{"formula": "the aqueous conversion of [Cd(C3H3N2)(H2O)5]⁺ (octahedral, singlet, ligand bound by 1 ring N) to [Cd(C3H3N2)(H2O)4]⁺ (trigonal bipyramidal, singlet, ligand bound by 1 ring N)", "case": "balanced by liquid water; ligand, in any protonation state: pyrazole", "xc": "r2SCAN-D4/SMD//B3LYP-D4 with no outer waters", "remark": "not checked against measurements", "standard Gibbs energy change (ΔG°, 25 °C) [kJ mol⁻¹]": 8.1}
{"formula": "the aqueous conversion of [W(OH)3(H2O)3]⁺ (distorted octahedral, triplet) to [WO(OH)(H2O)4]⁺ (octahedral, singlet)", "case": "balanced by liquid water", "xc": "LC-ωPBE-D3(BJ)/SMD//B3LYP-D4 with no outer waters", "remark": "not checked against measurements", "standard Gibbs energy change (ΔG°, 25 °C) [kJ mol⁻¹]": 46.4}
{"formula": "aqueous conversion of [VO2(C3H4O4)(H2O)3]⁺ (distorted octahedral, singlet, ligand bound by 1 carboxyl O, protonated at carboxyl O ×2) to [VO(C3H4O4)(OH)2(H2O)2]⁺ (octahedral, singlet, ligand bound by 1 carboxyl O, protonated at carboxyl O ×2)", "case": "balanced by liquid water; ligand, in any protonation state: malonate", "xc": "LC-ωPBE-D3(BJ)/SMD//B3LYP-D4 with no outer waters", "remark": "not checked against measurements", "standard Gibbs energy change (ΔG°, 25 °C) [kJ mol⁻¹]": 10.5}
{"formula": "aqueous conversion of [WO3(OH)]⁻ (tetrahedral, singlet) to [WO2(OH)3]⁻ (trigonal bipyramidal, singlet)", "case": "liquid water as the balancing species", "xc": "ωB97M-V/SMD//B3LYP-D4 with no outer waters", "remark": "not checked against measurements", "standard Gibbs energy change (ΔG°, 25 °C) [kJ mol⁻¹]": 18.7}
{"formula": "aqueous conversion of [Co(CH2N5)(H2O)5]⁺ (octahedral, quartet, ligand bound by 1 ring N) to [Co(CH2N5)(H2O)4]⁺ (trigonal bipyramidal, quartet, ligand bound by 1 ring N)", "case": "balanced by liquid water; ligand, in any protonation state: 5-aminotetrazolate", "xc": "PBE0-D3(BJ)/SMD//B3LYP-D4 with no outer waters", "remark": "not checked against measurements", "standard Gibbs energy change (ΔG°, 25 °C) [kJ mol⁻¹]": 16.0}
{"formula": "aqueous conversion of [CoCl6]³⁻ (octahedral, singlet) to [CoCl6]³⁻ (octahedral, quintet)", "xc": "LC-ωPBE-D3(BJ)/SMD//B3LYP-D4 with no outer waters", "remark": "not checked against measurements; a closed shell was kept, though an open one is lower", "standard Gibbs energy change (ΔG°, 25 °C) [kJ mol⁻¹]": 2.6}
{"formula": "the aqueous conversion of [Zn(NH3)(OH)(H2O)3]⁺ (trigonal bipyramidal, singlet) to [Zn(NH3)(OH)(H2O)2]⁺ (tetrahedral, singlet)", "case": "balanced by liquid water", "xc": "ωB97M-V/SMD//B3LYP-D4 with no outer waters", "remark": "not checked against measurements", "standard Gibbs energy change (ΔG°, 25 °C) [kJ mol⁻¹]": -1.2}
{"formula": "aqueous conversion of [CuF3(H2O)3]⁻ (octahedral, doublet) to [CuF3(H2O)2]⁻ (square pyramidal, doublet)", "case": "liquid water as the balancing species", "xc": "ωB97M-V/SMD//B3LYP-D4 with 12 explicit outer waters and a learned potential's vibrations", "remark": "not checked against measurements; unsure by about 10 kJ/mol", "standard Gibbs energy change (ΔG°, 25 °C) [kJ mol⁻¹]": 1.0}
{"formula": "the aqueous conversion of [Bi(C3H4N2)(OH)(H2O)4]²⁺ (pentagonal pyramidal, singlet, ligand bound by 1 ring N, protonated at ring N) to [Bi(C3H4N2)(OH)(H2O)5]²⁺ (pentagonal bipyramidal, singlet, ligand bound by 1 ring N, protonated at ring N)", "case": "balanced by liquid water; ligand, in any protonation state: pyrazole", "xc": "LC-ωPBE-D3(BJ)/SMD//B3LYP-D4 with no outer waters", "remark": "not checked against measurements", "standard Gibbs energy change (ΔG°, 25 °C) [kJ mol⁻¹]": 6.8}
{"formula": "aqueous conversion of [NiF2(H2O)4]⁺ (octahedral, doublet) to [NiF2(H2O)4]⁺ (octahedral, quartet)", "xc": "ωB97M-V/SMD//B3LYP-D4 with no outer waters", "remark": "not checked against measurements", "standard Gibbs energy change (ΔG°, 25 °C) [kJ mol⁻¹]": 38.9}
{"formula": "aqueous conversion of C7H5NO4 (singlet, protonated at carboxyl O ×2) to C7H5NO4 (singlet, protonated at carboxyl O and ring N)", "case": "ligand, in any protonation state: dipicolinate", "xc": "LC-ωPBE-D3(BJ)/SMD//B3LYP-D4 with no outer waters", "remark": "not checked against measurements", "standard Gibbs energy change (ΔG°, 25 °C) [kJ mol⁻¹]": 10.7}
{"formula": "aqueous conversion of [Nb(O2)3(H2O)]⁻ (roughly capped octahedral, singlet, ligand bound by 6 O) to [Nb(HO2)(O2)2(OH)]⁻ (pentagonal pyramidal, singlet, ligand bound by 5 O, protonated at O)", "case": "balanced by liquid water; ligand, in any protonation state: peroxide", "xc": "LC-ωPBE-D3(BJ)/SMD//B3LYP-D4 with no outer waters", "remark": "not checked against measurements", "standard Gibbs energy change (ΔG°, 25 °C) [kJ mol⁻¹]": 16.5}